Crystal  Space group  System  Functional  Result  observed
Cd4Te3S  R3m  -  r2SCAN+rVV10  bulk modulus B_0 46 GPa  -
rhombohedral Bi24O39B2  R3, rhombohedral  -  HSE  theoretical E_gap 3.42 eV  -
Zn3FeTa2N6  P21  -  r²SCAN  ρ 7.68 g/cm3; E_compound − E_competing phases 59 meV per atom; cohesive energy per atom 5.09 eV atom⁻¹  -
BaLa2O4  P21/m  -  r²SCAN  V/N 20.6 Å³/atom  -
orthorhombic Pt2NiSi6  Immm, orthorhombic  (0 1 0)-oriented surface, ISPIN = 1  r²SCAN  γ_surf 0.87 J/m^2  -
hexagonal Mg4PoSe3  P-6m2, hexagonal  -  G0W0 from r2SCAN (with r2SCAN's spin-orbit coupling added)  theoretical G0W0+SOC direct band gap 0.80 eV; theoretical energy of the minimum direct gap above E_g in G₀W₀ with SO coupling 0.00 eV  -
orthorhombic Ba3SiO  Cmcm, orthorhombic  -  r2SCAN+rVV10  modulus of rigidity (G) 16 GPa; Young's modulus (Y) 41 GPa  -
orthorhombic InHoBa2Te5  Cmc21, orthorhombic  -  r²SCAN  r2SCAN electronic dielectric constant 7.56  -
orthorhombic TaSrO2N  P212121, orthorhombic  fluorine replacing oxygen  derived from HSE06+D3, and from a hydrogen-like model (on r2SCAN's band mass), and from the study of a defect (r2SCAN, against HSE06's band edges)  ionized donor formation energy with the Fermi level at the conduction band minimum 0.70 eV  -
Cu5Al5GeO12  Pm  -  r2SCAN+U  formation energy per atom -2.29 eV atom⁻¹  -
trigonal Sn3CsSe6  P-31m, trigonal  -  r2SCAN+rVV10  magnetic moment per atom 0.00 μB/atom  -
triclinic IrRu7La3BaB8  P-1, triclinic  -  r²SCAN  V/N 15.3 Å³/atom  -
tetragonal W8O25  P-4, tetragonal  (0 0 1)-oriented surface  r²SCAN  γ_surf 0.67 J/m^2  -
orthorhombic AlZnBO4  Pnma, orthorhombic  -  r²SCAN  V/N 8.8 Å³/atom  -
trigonal Ti2Ni2K2O7  P-31m, trigonal  -  r2SCAN+U  magnetic moment per atom 0.00 μB/atom  -
Hf2GeAsS4  P-3m1  (0001) surface  r²SCAN  γ_surf 0.03 J/m^2  -
orthorhombic TiGa2Li2GeO8  P2221, orthorhombic  -  r²SCAN  ρ 4.73 g/cm3; E_compound − E_competing phases 44 meV per atom; cohesive energy per atom 5.21 eV atom⁻¹  -
Ti2SiC MAX phase  -  -  r²SCAN  formation energy per atom -0.86 eV atom⁻¹  -
trigonal Ag2BaSiSe4  P3121, trigonal  -  HSE06 with spin-orbit coupling  theoretical E_gap 2.15 eV  Ag2BaSiSe4 (tetragonal, I-42m): band gap 1.83 eV
triclinic SbB7O12  P-1, triclinic  -  r²SCAN  V/N 12.7 Å³/atom  -
orthorhombic OsTiCl6  Fdd2, orthorhombic  -  r2SCAN+U  bulk modulus B_0 31 GPa  -
orthorhombic PtNiGe2  Pmn21, orthorhombic  -  r²SCAN  magnetic moment per atom 0.00 μB/atom  -
Hg2Mo3I8  P-1  -  HSE  theoretical minimum direct energy gap 2.52 eV  -
tetragonal BeHg3Se4  I-42m, tetragonal  -  r2SCAN+rVV10  V/N 25.3 Å³/atom  -
Na2BiCu4O8  I4/mmm  -  r²SCAN  formation energy per atom -0.94 eV atom⁻¹  -
Pb2U3O11  Cm  -  r²SCAN  r2SCAN electronic dielectric constant 5.30  -
TaNi13Pd2Al4  C2/m  -  r²SCAN  modulus of rigidity (G) 92 GPa; Young's modulus (Y) 240 GPa  -
trigonal Ti5RbN6  P-3m1, trigonal  -  r²SCAN  V/N 10.8 Å³/atom  -
rhombohedral Al2PtNa2  R-3m, rhombohedral  -  r²SCAN  modulus of rigidity (G) 41 GPa; Young's modulus (Y) 100 GPa  -
monoclinic CdLi4Ge2TeSe6  Cc, monoclinic  -  the study of doping limits (r2SCAN, against HSE06's band edges)  p-type Fermi-level pinning energy above the valence-band maximum 0.97 eV; n-type doping limit below the conduction band minimum 0.99 eV; lower of the n-type and p-type doping limits 0.97 eV  -
orthorhombic MgCa3S4  Cmmm, orthorhombic  -  HSE  theoretical minimum direct energy gap 3.56 eV  -
Hf2Zr2Hg2C3  P-3m1  (0001) surface  r²SCAN  E_vac − E_F 4.10 eV  -